ordered Mg0.25Hg0.75Se0.5Te0.5 in Pmm2, orthorhombic, substitutional aluminum impurity at the mercury site (Al_Hg) (next to 2 Se and 2 Te), 1 in 12 | MACE-MPA-0 (machine-learned potential) | substitutional energy -0.74 eV